Computed values

compound	system	functional	remark	min E_seg vs. substitutional solute in bulk Mo (E_seg < 0: segregation favored) [eV]
Zn at the Σ3 (111)[1-10] symmetric tilt grain boundary in bcc Mo	one solute atom per 0.69 nm²	DFT-PBEsol	the same calculation in r2SCAN missed its lab check	-0.51